Simulation summary

amorphous InGaZnO4 of low density (5.53 g/cm³), Zn atom (bonded to 3 O; to 4 O without the defect; 3.27 Å from the defect) at an O vacancy (charge +2; the missing O was bonded to 2 In and 2 Zn; nearest metals In at 2.0 Å, Zn at 2.5 Å, In at 2.6 Å, Zn at 3.1 Å and Zn at 3.3 Å) by r2SCAN (remark: such values missed their lab check; a learned potential made the glass; includes a lasting rearrangement of the glass) -> electric quadrupole interaction constant C_Q(⁶⁷Zn) 41.9 MHz, electric-field-gradient (EFG) asymmetry η 0.14
the gas-phase reaction TiEt(NMe2)3 → Ti(NMe2)3 + Et by a collision-limit estimate on CCSD(T)//PBE0-D3(BJ) (remark: not checked against measurements) -> log₁₀ of the upper-bound high-pressure-limit rate coefficient in s⁻¹ at 200 °C -9.7, log₁₀ of the upper-bound high-pressure-limit rate coefficient in s⁻¹ at 300 °C -4.6, log₁₀ of the upper-bound high-pressure-limit rate coefficient in s⁻¹ at 400 °C -1.1
AlN (aluminum nitride), Ag$_\text{i}$ defect by DD-RSH-CAM (remark: a lower state may be missing; this method missed its lab check on levels) -> zero-phonon line (ZPL) for electron capture at q = +2 5.47 eV, d$_{FC}$ (electron capture, initial charge state +2) 0.86 eV, average phonon energy for electron capture in charge state +2 68 meV, lower bound on the HR factor for electron capture at charge +2 12.5, classical barrier for nonradiative electron capture in the +2 charge state 6.22 eV, E$_{em}$ (radiative e⁻ capture, initial charge +2) 4.61 eV
methylated silica glass (SiCOH) with equal numbers of methyl groups and Si atoms (simulation cell Si$_{22}$C$_{22}$O$_{33}$H$_{66}$), reaction Si-O + HCl → Si-Cl + H-O of one molecule with one Si-O bond, at one 1.63 Å bond picked as typical, with the attacked Si bonded to 3 O and 1 C, and the leaving O to 2 Si at an angle of 133° to the bond, with the molecule beside it, before it reacts by r2SCAN+rVV10 (remark: the glass is a bond-switching model) -> distance of the departing oxygen atom from the attacked silicon atom 1.65 angstrom, interatomic distance from the attacked Si center to the Cl of the reacting molecule 3.80 angstrom, distance of the transferred hydrogen atom from the molecule's chlorine atom 1.30 angstrom, d(O_leaving–H_transferred) 1.85 angstrom
monoclinic YAl$_{3}$N$_{4}$ (#8), Fe$_\text{Al}$ defect, an ordered alloy, on the 2a site with 4 N neighbours at a mean 1.96 Å by r2SCAN with HSE06 band edges (remark: such peaks were too low in GaN; this method missed its lab check on levels) -> photoluminescence peak energy for radiative recombination of a valence-band hole with the defect in charge state -1 1.69 eV
cubic diamond (carbon), migration of the boron interstitial, path: the lowest for long-range travel, charge +1 by r2SCAN (remark: a rival form or path lies close; this method missed its lab check) -> ΔV$_{m}$ (> 0 if the migration barrier rises under compression) -1.3 Å³, biaxial strain sensitivity of the activation energy for migration, (001) plane, tension positive, signed minimum over orientations -10 meV/%, highest slope of migration energy vs. tensile biaxial strain in the (001) plane among hop orientations 105 meV/%, minimum strain derivative of the migration barrier over orientations, uniaxial stress along [110] (tensile strain positive) -180 meV/%, largest (most positive) strain coefficient of the migration energy among orientations, under uniaxial tension along [110] 170 meV/%
the aqueous cleavage of the Si-H bond of Si(GeH3)2F-H (a cluster model of SiGe) by water, 3 further explicit waters, in pure water, associative path by r2SCAN-D4/SMD//B3LYP-D4 (remark: this method missed its lab check; the change with temperature is unreliable) -> base-10 logarithm of the per-bond Eyring rate (s⁻¹) in neat water at 80 °C 2.7, base-10 logarithm of the per-bond Eyring rate (s⁻¹) in neat water at 160 °C 2.9
Ni_Ta defect 4.6 Å below the Ta(110) surface by RPBE on rescaled rev-vdW-DF2 geometries (remark: the same calculation in rev-vdW-DF2 missed its lab check on pure metals) -> energy change on replacing one Ta with Ni (solid Ta and ferromagnetic solid Ni reservoirs) -0.02 eV
a-InGaZnO (In:Ga:Zn = 4:1:1), In atom (neighbours O at 2.01, 2.11, 2.12, 2.20 and 2.25 Å; nearest metal In at 3.16 Å), defect-free, quenched sample 1 by HSE06 ΔSCF on r2SCAN geometries (remark: not checked against measurements; a learned potential made the glass) -> In 3d XPS binding energy shift vs. the mean over In atoms in the defect-free film 0.15 eV
bare W(110), N atom (in C6H6N; bonded to H and C, and to 2 W of the surface) of the adsorbed product of the step aniline → NHPh* + H* (aniline dissociates at a bond to H), coverage 0.88 per nm² by RPBE ΔSCF on r2SCAN+rVV10 geometries (remark: not checked against measurements; the product may have lower forms) -> core-level N 1s binding-energy shift (relative to N bonded to 2 H and C in gaseous aniline, after adding the adsorbate-free surface's work function) -1.97 eV
a-InGaZnO (In:Ga:Zn = 3:1:2), O atom (bonded to 1 In, 1 Ga and 1 Zn; 2.02 Å from the defect) at an O vacancy (charge +2; the missing O was bonded to 1 In, 1 Ga and 2 Zn; nearest metals Zn at 2.0 Å, Zn at 2.3 Å, In at 2.6 Å, Ga at 2.6 Å and In at 3.3 Å) by HSE06 on r2SCAN geometries (remark: such values missed their lab check; a learned potential made the glass) -> ¹⁷O QCC (C_Q) 5.46 MHz
Hf$_{0.25}$Zr$_{0.75}$O$_{2}$:Gd (Pca2₁, 12.5% cation-site substitution, 3.12% of O sites vacant for charge balance), stress-free, one quasi-random Zr21Hf7Gd4O62 cell by PBEsol (remark: the polar phase is strongly distorted; a more distorted form of the stress-free polar phase is lower; linear only in small fields) -> mean static relative permittivity at constant strain 30.8, long-axis (a) static dielectric constant, strain-clamped 23.7, ε$_{22}$(0), electronic plus ionic, at fixed strain 33.3, static relative permittivity ε$_{r}$ along the polar c-axis at constant strain 35.4
substrate-free Hf$_{0.5}$Zr$_{0.5}$O$_{2}$ film with a thickness of 6 cation layers, cut parallel to the (001) plane of the polar Pca21 crystal, polar axis c, Hf and Zr in alternate planes, 1×2 cell, with 2 × (OH⁻ added on the positive face and H⁺ added on the negative face), doped with 2 Y for Hf and 1 O vacancy per 53 Å² cell, dopants in the outermost cation layer at the polarization's negative face by PBEsol on r2SCAN+rVV10 geometries (remark: not checked against measurements) -> E$_{sol}$ vs. Y$_{2}$O$_{3}$ (bixbyite, consumed) and HfO$_{2}$ (monoclinic, released) -0.388 eV per Y
gaseous Se(OEt)2⁻, doublet, anion of: diethoxoselenium by ωB97X-D3(BJ) -> Hirshfeld charge q(Se) -0.09 e, Hirshfeld charge on each ethoxo ligand -0.46 e, Hirshfeld spin population on the Se atom 0.67, Hirshfeld spin population on each ethoxo ligand 0.16
otherwise H-terminated 4H-SiC(0001) with bilayer steps, reaction SiH3CH3(g) → SiH2CH3* + H* (dissociative adsorption; SiH2CH3 goes to the C atom and H to the Si atom) at an atom of a step's edge and a top atom bonded to it (bare C and bare Si), 2.62 nm² cell by rev-vdW-DF2//r2SCAN+rVV10 (remark: not checked against measurements) -> E$_{ads}$ before reaction (negative = bound) -0.60 eV, energy of the product relative to the separated reactants -2.48 eV
diamond cubic Si (Fd-3m), B on Si's site next to Bi on Si's site, charge 0, C3v symmetry, local vibrational mode: the only one, 2-fold degenerate by RPBE at r2SCAN's lattice -> ω$_{harm}$ (64-site cell, 1 k-point) 661 cm⁻¹